Computed values

Q: What does CCSD(T)//ωB97X-D3(BJ) give for the gas-phase ion-pair formation e⁻ + GaMe2(OiPr) → GaMe2⁺ + OiPr⁻ + e⁻ (remark: not checked against measurements)?
A: The thermochemical onset at 0 K is 8.44 eV.

Q: What does B2GP-PLYP-D3(BJ)//ωB97X-D3(BJ) give for the gas-phase dissociative electron attachment e⁻ + HfOCl → HfO + Cl⁻ (remark: not checked against measurements)?
A: The thermochemical onset at 0 K is 0.76 eV.